Computed values

| Formula | Symmetry | Theory | Remark | Mean electron mass [m_e] |
|---|---|---|---|---|
| ZnSnPAs | R3m | DFT-HSE06 | - | 0.07 |
| BaSrHf3O8 | Cm | r2SCAN+D3(BJ) | doubtful | 0.78 |
| Mg4TaPN6 | No. 8 | DFT-HSE06 | doubtful | 0.89 |
| barium lead fluoride (BaPbF4) | No. 123 | DFT-HSE06 | - | 0.52 |
| Na2CdSiSe4 | I-42m | r2SCAN+D3(BJ) | doubtful | 0.43 |
| Zn4SSeTe2 | No. 8 | WC | - | 0.08 |
| magnesium mercury oxide (MgHgO2) | No. 166 | SG4 | doubtful | 0.42 |
| francium rubidium hydride (Fr2RbH3) | No. 139 | SG4 | - | 0.42 |